Computed values

Tm2V2O7 (space group P-1); r2SCAN+U (remark: 4f moments left out; the magnetic order is undecided); magnetic moment 0.18 μB/atom
Mn₁₃Si₂I₂₄ (space group P-3, No. 147); r2SCAN+U+rVV10 (remark: the magnetic order is undecided); magnetic moment 1.51 μB/atom
Y₂RuTe₂ (space group P-3m1, No. 164); r2SCAN+rVV10 (remark: the magnetic order is undecided); magnetic moment 0.00 μB/atom
Ba₂PdSi₃ (space group Pmm2, No. 25); r2SCAN+rVV10; magnetic moment 0.00 μB/atom
Zn₃W₃O₈ (space group R3m, No. 160); r2SCAN; magnetic moment 0.00 μB/atom
Mg₃Al₂Si₃N₈ (space group P2₁, No. 4); r2SCAN+rVV10; magnetic moment 0.00 μB/atom
TcSi15N32 (space group R-3); r2SCAN; magnetic moment 0.00 μB/atom
Sr₂CuGaO₃S (space group P4/nmm, No. 129); r2SCAN; magnetic moment 0.00 μB/atom